At the PBE level, monoclinic hafnium zirconium nitride (HfZr7N8) (space group C2/m, monoclinic) (under biaxial strain of -1.5% in the (001) plane) shows an average DOS within approximately ±0.4 eV of the Fermi level of 0.303 states/eV per atom.

At the PBE level, hexagonal magnesium carbide (MgC6) (space group P6/mmm, hexagonal) shows an average DOS within approximately ±0.2 eV of the Fermi level of 0.086 states/eV per atom.

Experiment gives unstrained NiBr2 (R-3m) a density of 5.1 g/cm³. Experiment gives unstrained NiBr2 (trigonal, R-3m) a = 3.72, c = 18.34 Å. According to PBE+D3(BJ), NiBr2 (space group R-3m) (+1.6% biaxial strain in the (0001) plane) has a lattice constant a of 3.697 Å, a c-axis length of 17.96 Å, a density of 5.121 g/cm^3, a mean nearest-neighbor separation of 2.544 Å, a shortest Ni nearest-neighbour distance of 2.544 Å and a maximum first-shell Ni–neighbour separation r_max of 2.544 Å.

According to PBEsol, a sheet of MoO3 (-1% biaxial strain in its plane) has a strain energy of 2.257 meV/atom and an average in-plane stress (tensile positive) of -1.835 N/m.

At the PBEsol+D3 level, CuPt-type CuGaS2 shows a formation energy of -0.56 eV atom⁻¹.

According to PBE, Co2PdPtCu4 (space group P4mm) (at 5 GPa) has an average volume per atom of 12.4 Å³ per atom.

According to PBEsol, orthorhombic strontium hafnium ruthenium germanide (SrHfRu2Ge2) (space group Pmn21, orthorhombic) has an average DOS within approximately ±0.4 eV of the Fermi level of 0.600 states/eV per atom.

At the LDA level, Ni2GeO4 (space group Fd-3m) (+0.75% biaxial strain in the (001) plane) shows a calculated electronic band gap of 0.46 eV.

According to HSE06@PBE, a sheet of tungsten molybdenum telluride (WMoTe4) (uniaxial ΔL/L0 = -1.5% along the in-plane direction orthogonal to a shortest lattice vector) has a VBM depth below vacuum of 4.85 eV.

At the PBE+D3(BJ) level, CdI2-type IrTe2 (+1.5% uniaxial strain parallel to [11-20]) shows an average Poisson strain of -0.564 %.

According to SCAN, hexagonal CCr2N (space group P-6m2, hexagonal) (-1.5% uniaxial strain parallel to [0001]) has a calculated electronic band gap of 0.00 eV.

Experimentally, CuCl (phase not stated) has a band gap of 3.4 eV (4.2 K, direct). At the HSE06 level, tetragonal copper chloride (CuCl) (space group P4/nmm, tetragonal) shows a calculated electronic band gap of 1.76 eV.

According to rSCAN, orthorhombic GeO8Si2Ti (space group Immm, orthorhombic) (under biaxial strain of +2% in the (100) plane) has a harmonic mean of the directional hole effective masses of 1.642 m_e, a strain energy of 9.495 meV/atom and an average in-plane stress (tensile positive) of 8.661 GPa.

According to PBEsol, monoclinic hafnium zirconium oxide (HfZrO4) (space group Pc, monoclinic) (+1.6% uniaxial strain parallel to [010]) has an average volume per atom of 11.2 Å³ per atom.

According to PBEsol, a sheet of vanadium molybdenum selenide (VMoSe4) (lattice parameters set to WMoSe4 values) has an average DOS within approximately ±0.2 eV of the Fermi level of 0.683 states/eV per atom and a largest on-site spin moment of 0.009 μ_B.

According to PBE, trigonal C2SiTi (space group P3m1, trigonal) has a calculated electronic band gap of 0.82 eV.